DFT results

Calculations on monoclinic Ca$_{2}$AlGaTa$_{2}$O$_{10}$ (#5) with DFT-r2SCAN (remark: doubtful: the cell and its end members may not have kept one structure) yield an energy of mixing from CaAlTaO5 and CaGaTaO5 in the C2/c structure of 0.528 meV/atom.